First-principles data

Zn₂PBr in No. 160, freestanding sheet, 2 layers by PBE+D2 (remark: doubtful) -> ionization potential 4.13 eV
BO₂N in No. 25, freestanding sheet, 1 layer by HSE06@PBE (remark: doubtful) -> ionization potential 8.66 eV
InGaS₂ in No. 164, freestanding sheet, 2 layers by PBEsol+D3 -> ionization potential 6.03 eV
LaSi₂NbO₈ in No. 119, (1 0 0) face, 3.5 Å film by PBE -> ionization potential 6.66 eV
InGaTe₂ in No. 186, freestanding sheet, 1 layer by r²SCAN+rVV10 (remark: doubtful) -> ionization potential 5.55 eV
InAlPSb in P3m1, (11-20) surface, 8.5 Å film by PBEsol -> ionization potential 4.92 eV
hexagonal trisodium phosphide in No. 194, (0001) face, 17.5 Å film by HSE06@PBE (remark: doubtful: the k-mesh, or the interpolation on it, may be too coarse) -> ionization potential 3.09 eV
Tl2O in R-3m, sheet, 1 layer by optB86b-vdW -> ionization potential 4.96 eV